V2NiRu7Si6 in Fmm2, orthorhombic, biaxially strained by -0.75% in the (001) plane by MACE-MPA-0 (machine-learned potential) -> average volume per atom 12.6 Å^3/atom
Ta2W3Mo2 in R-3m, rhombohedral by HSEsol+SOC -> density of states within about 0.2 eV of the Fermi energy 0.293 states/eV per atom
CdAl2C in P63/mmc, hexagonal, cell parameters taken from GaAl2C by rMS-RPBEl -> density of states within about 0.2 eV of the Fermi energy 0.308 states/eV per atom
Ti6Ga2O in Fm-3m, cubic by HSE06 hybrid DFT -> E_f -0.93 eV atom⁻¹
VHg in R-3m, rhombohedral by MACE-MPA-0 (machine-learned potential) (remark: not the ground state) -> bulk elastic modulus 103 GPa
ordered Zr0.25Ti0.75O2 in Pm, monoclinic, uniaxial strain ∥ [010]: +1.2% by r2SCAN meta-GGA -> lattice parameter a 4.927 Å, b-axis lattice constant 3.087 Å, lattice parameter c 9.662 Å, mass per unit volume 4.101 g/cm^3, average nearest-neighbor distance 1.947 Å, shortest Ti–neighbor distance in the first coordination shell 1.880 Å
Mo2FeB2 (molybdenum iron boride) in P4/mbm, tetragonal, biaxially strained by +2.4% in the (110) plane by SevenNet-l3i5 (machine-learned potential) -> strain-induced change in total energy 17.59 meV per atom, average in-plane stress (tensile positive) 10.73 GPa
Cu2ZnTiS2Se2 in C2, monoclinic by DD-r²SCANH -> calculated band-gap energy 1.28 eV